Crystal, Space group, System, Theory, Remark, Volume [Å3/atom]
In7P6Sb, #8, -, GFN1-xTB (tight binding), -, 27.5
Cu2NiIr3, #99, -, PBEsol, -, 12.7
BaSrCa4P2Sb2, I4mm, -, PET-OMAD-S+D3(BJ) (machine-learned potential), -, 33.4
InPSTe2, #44, at 1 GPa, PBEsol, doubtful: it relaxed to a cell whose proportions differ from the given one's by over 8%, 24.4
LaPtGa2, Cmmm, -, r2SCAN, -, 21.3
In3Pd2Gd, #191, -, SevenNet-l3i5 (machine-learned potential), -, 21.7
PtIrSi2, #26, -, HISS, -, 14.3
SnInAuTe4, #82, -, PBEsol, -, 32.6